bare ruthenium (0001) substrate, band of the antisymmetric Ti-Cl stretch of Cl bonded to Ru and Ti (one mode per cell) at the reacting site after the step TiCl4 → TiCl3* + Cl*, 1.0 nm² per periodic cell by rev-vdW-DF2 (remark: such values missed their lab check in r2SCAN+rVV10; the product may have lower forms) => harmonic normal-mode frequency 345 cm⁻¹
alpha-cristobalite SiO$_2$ (101) surface carrying 4.9 × 10¹⁴ single silanols/cm², band of the Hf-O stretch of O bonded to C and Hf (mixed with the O-C stretch of CH3 bonded to O; 2 modes per cell) at the reacting site before the step O-Hf(OMe)3* → O-HfH(OMe)2* + H2C=O (earlier: Hf(OMe)4 monomer binds at O-H and loses OMe as MeOH), 1.6 nm² per periodic cell by rev-vdW-DF2 (remark: such values missed their lab check in r2SCAN+rVV10; less sure, as it couples to atoms that were held) => intensity-weighted centroid of the harmonic frequencies 477 cm⁻¹
gallium arsenide (GaAs), complex of a N-on-As substitution and an O-on-As substitution, charge +1, Cs symmetry, local vibrational mode: the 3rd highest of 6, shared by the defect's N and O by r2SCAN meta-GGA => mode frequency (harmonic) 412 cm⁻¹, ω$_{harm}$ (64-site cell, 1 k-point) 415 cm⁻¹, harmonic LVM frequency (defect nitrogen as ¹⁵N instead of ¹⁴N) 410 cm⁻¹, harmonic vibrational frequency with ¹⁸O substituted for ¹⁶O at the defect O atom 407 cm⁻¹
corundum (alumina), complex of a C-on-Al substitution and a Si-on-Al substitution, charge -1, C1 symmetry, local vibrational mode: the 5th highest of 5, mostly of atoms other than the defect's C and Si by r2SCAN meta-GGA (remark: its lab check passed, but had no case like this; may lie within the host's longitudinal optical band) => mode frequency (harmonic) 911 cm⁻¹, harmonic LVM frequency (defect carbon as ¹³C instead of ¹²C) 910 cm⁻¹, harmonic LVM frequency ω with ³⁰Si instead of ²⁸Si as the defect Si atom 910 cm⁻¹
hydroxylated (0001) face of La$_2$O$_3$ in the hexagonal phase with an areal density of 10.0 OH per nm², band of the bend of OH bonded to three La (the lower in wavenumber of 2 such; 5 modes per cell) at the reacting site after the step O-H* + MoO2Cl2 → O-MoO2Cl* + HCl, 1.2 nm² per periodic cell by r2SCAN+rVV10 (remark: such values missed their lab check in r2SCAN+rVV10; one of several forms of this termination; the product may have lower forms) => intensity-weighted centroid of the harmonic frequencies 504 cm⁻¹, harmonic wavenumber with deuterium substituted for hydrogen 398 cm⁻¹
bare platinum (111) substrate, band of the Hf-Cl stretch of Cl bonded to Hf (2 modes per cell) at the reacting site after the step HfCl4 → HfCl3* + Cl*, 1.1 nm² per periodic cell by r2SCAN+rVV10 (remark: such values missed their lab check in r2SCAN+rVV10; the product may have lower forms) => intensity-weighted centroid of the harmonic frequencies 361 cm⁻¹
bare AlN(10$\bar{1}$0) surface, band of the torsion of CH3 bonded to N (mixed with the motion of the slab's own bonds; 5 modes per cell) at the reacting site after the step Hf(NMe2)4 → Hf(NMe2)3* + NMe2*, 0.9 nm² per periodic cell by HSE06-D3(BJ) (remark: the product may have lower forms; less sure, as it couples to atoms that were held) => intensity-weighted centroid of the harmonic frequencies 326 cm⁻¹
bare molybdenum (110) substrate, band of the Ti-Cl stretch of Cl bonded to Mo and Ti (one mode per cell) at the reacting site before the step TiCl3* → TiCl2* + Cl* (earlier: TiCl4 dissociates at its bond to Cl), 1.1 nm² per periodic cell by r2SCAN+rVV10 (remark: such values missed their lab check in r2SCAN+rVV10) => harmonic normal-mode frequency 361 cm⁻¹